Calculated properties

When the initial uptake of dichlorobis(cyclopentadienyl)hafnium after the inhibitor (dimethylamino)trimethylsilane (100 Pa; a layer with a one-molecule gap in each cell wherever it stays) on bare W(110) versus amorphous Si3N4 with 4.3 NH2 and 4.3 NH per nm² (partial pressure of the precursor: 10 Pa) is calculated with transition-state theory on optB88-vdW//r²SCAN+rVV10 (no better than guessing on published processes) (remark: r2SCAN+rVV10 missed its lab check on sticking probabilities; first steps on ideal surfaces, not a film's selectivity; one patch of a glass that a learned potential made; the limits are for a further step that takes 1 s or no time; the reference surface relaxed to a lower form; the slab has a lower form; this approach missed its lab check on selectivity; uptake on W(110) may be too high), the minimum log10 ratio of the uptake rate on W(110) to that on Si3N4 at 250 °C is 3.8, the minimum log10 ratio of the uptake rate on W(110) to that on Si3N4 at 350 °C is 1.0, the maximum log10 ratio of uptake rates, W(110) over Si3N4, at 250 °C (upper bound) is 5.6 and the maximum log10 ratio of uptake rates, W(110) over Si3N4, at 350 °C (upper bound) is 5.6.